Calculated properties

With r²SCAN, we obtain for P substituting for N (site 2 of 4) in Sc5Al3N8 (P2/m) (1 in 16) a lattice constant a of 6.244 angstrom, a lattice parameter b of 3.137 angstrom, a c-axis length of 8.776 angstrom, an average distance from the dopant site to its 6 nearest neighbors of 2.365 angstrom and a volumetric strain based on volume per atom of 4.799 %.